Computed values

## guyanaite (chromium oxyhydroxide) in Pmn2_1, #31
r2SCAN+U results
density: 4.51 g/cm³
energy above competing phases: -12 meV/atom
lab value: CrO(OH) (bracewellite, Pnma): density = 4.286 g/cm³ (calculated from X-ray cell)

## TlY2Li in Fm-3m, #225
r2SCAN results
density: 6.22 g/cm³
energy above competing phases: 19 meV/atom
cohesive energy: 3.28 eV/atom
states at Fermi level: 0.60 per eV per atom

## CoRbOBr2 in Pbcm, #57
r2SCAN+rVV10 results
density: 4.18 g/cm³
energy above competing phases: 91 meV/atom
cohesive energy: 3.65 eV/atom

## Sn2Pt2Ce in P4/nmm, #129
r2SCAN results
density: 11.33 g/cm³
energy above competing phases: 14 meV/atom
cohesive energy: 5.29 eV/atom
states at Fermi level: 0.58 per eV per atom

## Mn4Sr2GeP3 in P3m1, #156
r2SCAN results
density: 4.32 g/cm³
cohesive energy: 3.86 eV/atom
states at Fermi level: 0.18 per eV per atom

## NiP in Pbca
PBE results
density: 5.83 g/cm³
energy above competing phases: 17 meV/atom
cohesive energy: 4.57 eV/atom
states at Fermi level: 0.36 per eV per atom

## TiFe2S4 in C2/m, #12
r2SCAN results
density: 4.06 g/cm³
energy above competing phases: 54 meV/atom
cohesive energy: 4.59 eV/atom

## orthorhombic NiGe in Pnma
PBE results
density: 7.95 g/cm³
energy above competing phases: -37 meV/atom
cohesive energy: 4.55 eV/atom
states at Fermi level: 0.31 per eV per atom

## Ga2Ni3LiO8 in R-3m, #166
r2SCAN results
density: 5.65 g/cm³
cohesive energy: 4.71 eV/atom

## umangite (Cu3Se2)
PBE results
density: 6.49 g/cm³
energy above competing phases: -26 meV/atom
cohesive energy: 3.29 eV/atom
states at Fermi level: 1.14 per eV per atom
lab value: density = 6.604 g/cm³ (umangite, tetragonal, 298 K, natural mineral)

## SiHF3 (trifluorosilane) in Pnma, #62
r2SCAN+D4 results
density: 1.94 g/cm³
energy above competing phases: -1 meV/atom

## PbTl2CuLi5 in P3m1, #156, no spin
r2SCAN results
density: 7.27 g/cm³
cohesive energy: 2.33 eV/atom
states at Fermi level: 0.24 per eV per atom